## SrAuTeO6 in C2
r²SCAN results
atomic volume: 15 Å³/atom

## HfIrGa in Pnma
r²SCAN results
atomic volume: 17 Å³/atom

## YMgAgGa in F-43m
r²SCAN results
atomic volume: 21 Å³/atom

## Na3Cu3As2 in R-3m
r²SCAN results
atomic volume: 19 Å³/atom

## Ba2AlOsO6 in Fm-3m
r²SCAN results
atomic volume: 12 Å³/atom

## CeUO5 in C2/c
r²SCAN results
atomic volume: 16 Å³/atom

## Zn2InSn2 in P4/mbm
r²SCAN results
atomic volume: 22 Å³/atom

## Zr2Al5Si in Pbam
r²SCAN results
atomic volume: 17 Å³/atom

## Y2Au3Ga2 in C2/m
r²SCAN results
atomic volume: 20 Å³/atom

## Pb2MnInBr8 in P2/m
r2SCAN+U+rVV10 results
atomic volume: 32 Å³/atom

## RuZnSi4 in I4/mcm
r²SCAN results
atomic volume: 14 Å³/atom

## SmDyBr3 in C2/m
r2SCAN+rVV10 results
atomic volume: 30 Å³/atom

## Li6MnV3(PO4)6 in P1
r2SCAN+U results
atomic volume: 11 Å³/atom

## La8Ir4Au in R-3m
r²SCAN results
atomic volume: 34 Å³/atom

## V3Ru5 in Pbam
r²SCAN results
atomic volume: 13 Å³/atom

## CsAgScCl6 in C2
r2SCAN+rVV10 results
atomic volume: 32 Å³/atom